DFT-r2SCAN predicts that Au2PdSr6N (No. 14) has a principal EFG component Vzz at the Au site of 8.11 ×10²¹ V/m², an EFG asymmetry (Au) of 0.55, an Au quadrupolar coupling magnitude of 107 MHz and a position of the highest-frequency peak in the gold NQR spectrum of 56.3 MHz.
DFT-r2SCAN gives Al4Ir5Ta (No. 123) a principal EFG component Vzz at the Ta site of 1.94 ×10²¹ V/m², a Ta quadrupolar coupling magnitude of 148 MHz and a position of the highest-frequency peak in the tantalum NQR spectrum of 31.8 MHz.
r2SCAN+rVV10 predicts that Na2HgTe2 (Ibam) has a principal EFG component Vzz at the Hg site of 5.29 ×10²¹ V/m² and an EFG asymmetry (Hg) of 0.90.
DFT-r2SCAN gives Au2AgSc3 (No. 123) a principal EFG component Vzz at the Au site of -3.03 ×10²¹ V/m², an EFG asymmetry (Au) of 0.00, an Au quadrupolar coupling magnitude of 40.1 MHz and a position of the highest-frequency peak in the gold NQR spectrum of 20.0 MHz.
DFT-r2SCAN gives Au6PtPd5 (No. 71) a principal EFG component Vzz at the Pt site of -6.61 ×10²¹ V/m² and an EFG asymmetry (Pt) of 0.01.
DFT-r2SCAN gives Ca2Pt4AgSn3 (P-4m2) a principal EFG component Vzz at the Ag site of -0.19 ×10²¹ V/m².
DFT-r2SCAN gives CaIr (P63/mmc) a principal EFG component Vzz at the Ir site of 20.8 ×10²¹ V/m² and an EFG asymmetry (Ir) of 0.00.
r2SCAN+U gives Os2FeK3O9 (No. 164) a principal EFG component Vzz at the Os site of -2.65 ×10²¹ V/m², an EFG asymmetry (Os) of 0.00, an Os quadrupolar coupling magnitude of 55.2 MHz and a position of the highest-frequency peak in the osmium NQR spectrum of 27.6 MHz.
DFT-r2SCAN gives AuGdBaS3 (No. 63) a principal EFG component Vzz at the Au site of -13.5 ×10²¹ V/m², an EFG asymmetry (Au) of 0.74, an Au quadrupolar coupling magnitude of 178 MHz and a position of the highest-frequency peak in the gold NQR spectrum of 96.8 MHz.
DFT-r2SCAN gives AuIrSr2N (No. 123) a principal EFG component Vzz at the Ir site of -57.1 ×10²¹ V/m² and an EFG asymmetry (Ir) of 0.00.
DFT-r2SCAN predicts that In3PtPu3Ge2 (No. 189) has a principal EFG component Vzz at the Pt site of -0.97 ×10²¹ V/m² and an EFG asymmetry (Pt) of 0.00.
DFT-r2SCAN predicts that InAuZr4C2 (No. 187) has a principal EFG component Vzz at the C site of 0.11 ×10²¹ V/m².